formula & space group & system & theory & remark & result \\
\hline
ordered Ga$_{0.25}$Al$_{0.75}$Sb & P$\bar{4}$3m & electron transport & HSE06 + SOC & - & Seebeck coefficient at 600 K (doping 1e+18 per cm³) -342 μV/K; Seebeck coefficient at 600 K (doping 1e+19 per cm³) -168 μV/K; Seebeck coefficient at 600 K (doping 1e+20 per cm³) -84 μV/K \\
scandium chloride (ScCl$_3$) & R$\bar{3}$ & hole transport & r2SCAN + SOC & - & Seebeck coefficient at 600 K (doping 1e+18 per cm³) 724 μV/K; Seebeck coefficient at 600 K (doping 1e+19 per cm³) 526 μV/K; Seebeck coefficient at 600 K (doping 1e+20 per cm³) 329 μV/K; Seebeck coefficient at 600 K (doping 1e+21 per cm³) 153 μV/K \\
zinc azide (Zn(N$_3$)$_2$) & C2 & electron transport & HSE06 + SOC & - & Seebeck coefficient at 600 K (doping 1e+18 per cm³) -682 μV/K; Seebeck coefficient at 600 K (doping 1e+19 per cm³) -484 μV/K; Seebeck coefficient at 600 K (doping 1e+20 per cm³) -286 μV/K; Seebeck coefficient at 600 K (doping 1e+21 per cm³) -93 μV/K \\
Ba$_2$Ca$_2$Sb$_2$O & I4/mmm & hole transport & HSE06 + SOC & - & Seebeck coefficient at 600 K (doping 1e+18 per cm³) 456 μV/K; Seebeck coefficient at 600 K (doping 1e+19 per cm³) 264 μV/K; Seebeck coefficient at 600 K (doping 1e+20 per cm³) 99 μV/K \\
antifluorite magnesium germanide & Fm$\bar{3}$m & electron transport & r2SCAN + SOC & The undoped crystal's own electrons and holes change the coefficient by 10 μV/K or more up to 10¹⁹ per cm³ at 600 K and up to 10¹⁹ at 900 K, and the second set's often at heavier doping and lower temperature too. Those values hang on the gap, and on giving electrons and holes the same relaxation time. r2SCAN usually makes a gap too narrow. HSE06 gives these bands a gap of 0.44 eV & Seebeck coefficient at 600 K (doping 1e+18 per cm³) -208 μV/K; Seebeck coefficient at 600 K (doping 1e+19 per cm³) -313 μV/K; Seebeck coefficient at 600 K (doping 1e+20 per cm³) -152 μV/K; Seebeck coefficient at 600 K (doping 1e+21 per cm³) -62 μV/K \\
yttrium indium oxide (Y$_3$InO$_6$) & Cmc2$_1$ & hole transport & HSE06 + SOC & - & Seebeck coefficient at 600 K (doping 1e+18 per cm³) 781 μV/K; Seebeck coefficient at 600 K (doping 1e+19 per cm³) 583 μV/K; Seebeck coefficient at 600 K (doping 1e+20 per cm³) 384 μV/K; Seebeck coefficient at 600 K (doping 1e+21 per cm³) 190 μV/K \\
silver telluride (Ag$_2$Te) & P2$_1$2$_1$2$_1$ & electron transport & r2SCAN + SOC & The undoped crystal's own electrons and holes change the coefficient by 10 μV/K or more up to 10¹⁹ per cm³ at 300 K, up to 10¹⁹ at 600 K and up to 10²⁰ at 900 K, and the second set's often at heavier doping and lower temperature too. Those values, of which some even have their sign reversed, hang on the overlap, and on giving electrons and holes the same relaxation time. r2SCAN can close a real gap. HSE06 gives these bands no gap & Seebeck coefficient at 600 K (doping 1e+18 per cm³) -7 μV/K; Seebeck coefficient at 600 K (doping 1e+19 per cm³) -17 μV/K; Seebeck coefficient at 600 K (doping 1e+20 per cm³) -52 μV/K \\
beta-K2CO3 & C2/c & electrons & HSE06 + SOC & - & Seebeck coefficient at 600 K (doping 1e+18 per cm³) -516 μV/K; Seebeck coefficient at 600 K (doping 1e+19 per cm³) -320 μV/K; Seebeck coefficient at 600 K (doping 1e+20 per cm³) -140 μV/K \\
silver scandium fluoride (Ag$_5$ScF$_8$) & C2 & hole transport & HSE06 + SOC & The holes are so heavy that they may hop rather than move in bands, which the calculation assumes & Seebeck coefficient at 600 K (doping 1e+18 per cm³) 814 μV/K; Seebeck coefficient at 600 K (doping 1e+19 per cm³) 616 μV/K; Seebeck coefficient at 600 K (doping 1e+20 per cm³) 418 μV/K; Seebeck coefficient at 600 K (doping 1e+21 per cm³) 220 μV/K \\
Sr$_2$(CN$_2$)Cl$_2$ & C2/m & hole transport & r2SCAN + SOC & - & Seebeck coefficient at 600 K (doping 1e+18 per cm³) 835 μV/K; Seebeck coefficient at 600 K (doping 1e+19 per cm³) 637 μV/K; Seebeck coefficient at 600 K (doping 1e+20 per cm³) 438 μV/K; Seebeck coefficient at 600 K (doping 1e+21 per cm³) 243 μV/K \\
hexagonal yttrium oxide & P$\bar{3}$m1 & electron transport & r2SCAN + SOC & - & Seebeck coefficient at 600 K (doping 1e+18 per cm³) -623 μV/K; Seebeck coefficient at 600 K (doping 1e+19 per cm³) -425 μV/K; Seebeck coefficient at 600 K (doping 1e+20 per cm³) -234 μV/K; Seebeck coefficient at 600 K (doping 1e+21 per cm³) -99 μV/K \\
strontium palladium oxide (Sr$_2$PdO$_3$) & Immm & electron transport & r2SCAN + SOC & The undoped crystal's own electrons and holes change the coefficient by 10 μV/K or more up to 10¹⁹ per cm³ at 600 K and up to 10²⁰ at 900 K, and the second set's often at heavier doping and lower temperature too. Those values hang on the gap, and on giving electrons and holes the same relaxation time. r2SCAN usually makes a gap too narrow. HSE06 gives these bands a gap of 2.03 eV & Seebeck coefficient at 600 K (doping 1e+18 per cm³) -394 μV/K; Seebeck coefficient at 600 K (doping 1e+19 per cm³) -455 μV/K; Seebeck coefficient at 600 K (doping 1e+20 per cm³) -275 μV/K; Seebeck coefficient at 600 K (doping 1e+21 per cm³) -88 μV/K \\